First-principles data

Calculations on an H atom (of a hydroxyl; nearest O at 0.979 and 1.86 Å; its O has In at 2.07 Å (which has 6 O), In at 2.17 Å (5 O)) at interstitial H (charge +1; as a hydroxyl; nearest metals In at 2.5 Å, In at 2.5 Å, In at 2.7 Å, Zn at 3.0 Å and In at 3.3 Å) in amorphous 2:1:2 indium-gallium-zinc oxide with HSE06 on r2SCAN geometries (remark: such values missed their lab check, which had only other elements; a learned potential made the glass) yield a ²H quadrupole coupling constant C_Q of 0.250 MHz and a quadrupolar asymmetry parameter ηQ of 0.05.
Calculations on HCl-induced cleavage of the Sn-O bond in the Sn(OH)₃-OIn(OH)₂(H₂O) cluster model of an In, Ga, Zn or Sn oxide (e.g. IGZO or ITO), in aqueous solution (3 further explicit waters, etchant at 1 mol/L, its parts already together, a path on which the metal first binds the new group) with r2SCAN-D4/SMD//B3LYP-D4 (remark: this method missed its lab check; the metal has fewer neighbors than in many solids, so may react far more easily than its film; the metal may hold too few waters; ωB97M-V's barriers on metals are below measured ones; forms with a further bridge, which can be much lower, were left out) yield a Δ‡G at 25 °C (greatest increase from the reactants or any preceding local minimum) of 50.1 kJ mol⁻¹ and a log10 of the reaction rate per bond in 1/s from the Eyring equation at 25 °C with the preassociated etchant complex at 1 M of 4.0.